r2SCAN gives Tl2PuTa3O12 [R-3m, no. 166] a shortest Ta–O bond length of 1.96 Å, a shortest Pu–O bond length of 1.99 Å and a shortest Tl–O bond length of 3.01 Å. r²SCAN+rVV10 gives C16H4N4Cl4 [P-1, no. 2] a shortest C–H bond length of 1.08 Å, a shortest C–N bond length of 1.29 Å, a nearest-neighbour C–C distance of 1.38 Å and a shortest C–Cl bond length of 1.72 Å. r2SCAN gives CaGeO3 [I41/a] a shortest Ge–O bond length of 1.73 Å and a shortest Ca–O bond length of 2.29 Å. r²SCAN+U predicts that BaSr2CrO5 [I4/mcm, no. 140] has a shortest Cr–O bond length of 1.76 Å, a shortest Sr–O bond length of 2.48 Å and a shortest Ba–O bond length of 2.84 Å. r2SCAN gives Ni3RhIr [P-1, no. 2] a shortest Ni–Ir bond length of 2.53 Å, a shortest Ni–Rh bond length of 2.53 Å and a nearest-neighbour Ni–Ni distance of 2.54 Å. r2SCAN predicts that CuMgZnF6 [P4_2nm, no. 102] has a shortest Cu–F bond length of 1.93 Å, a shortest Mg–F bond length of 1.94 Å and a shortest Zn–F bond length of 1.97 Å. r2SCAN gives PaCu4Al2 [I4/mmm, no. 139] a nearest-neighbour Cu–Cu distance of 2.46 Å, a nearest-neighbour Al–Al distance of 2.54 Å and a shortest Pa–Cu bond length of 2.77 Å. r2SCAN gives Ag5ZnSn [P4/mmm, no. 123] a shortest Ag–Zn bond length of 2.62 Å, a nearest-neighbour Ag–Ag distance of 2.95 Å and a shortest Ag–Sn bond length of 2.95 Å. r²SCAN+rVV10 gives BaSr2Bi2 [P-3m1, no. 164] a shortest Sr–Bi bond length of 3.33 Å and a shortest Ba–Bi bond length of 3.72 Å. r2SCAN predicts that Pd12Ga3Sb [P4/mmm, no. 123] has a shortest Pd–Ga bond length of 2.71 Å, a nearest-neighbour Pd–Pd distance of 2.74 Å and a shortest Pd–Sb bond length of 2.78 Å. r2SCAN predicts that ZrTaNb [I4mm, no. 107] has a shortest Ta–Nb bond length of 2.77 Å and a shortest Zr–Nb bond length of 3.03 Å. r²SCAN+rVV10 gives C12H24CuN10O8 [P-1, no. 2] a shortest O–H bond length of 0.98 Å, a shortest C–H bond length of 1.08 Å, a nearest-neighbour N–N distance of 1.31 Å, a shortest C–N bond length of 1.34 Å, a nearest-neighbour C–C distance of 1.38 Å and a shortest Cu–O bond length of 1.95 Å. r2SCAN gives LaIrGe3 [I4mm, no. 107] a shortest Ir–Ge bond length of 2.41 Å and a shortest La–Ge bond length of 3.24 Å. r2SCAN predicts that CsCl-type LiTl has a shortest Li–Tl bond length of 2.98 Å. r2SCAN gives HfAg2 [I4/mmm, no. 139] a nearest-neighbour Ag–Ag distance of 2.85 Å and a shortest Hf–Ag bond length of 2.92 Å. r²SCAN+rVV10 gives C12H10N4O3 [P-1, no. 2] a shortest H–N bond length of 1.03 Å, a shortest C–H bond length of 1.08 Å, a shortest O–N bond length of 1.23 Å, a shortest C–O bond length of 1.24 Å and a shortest C–N bond length of 1.33 Å.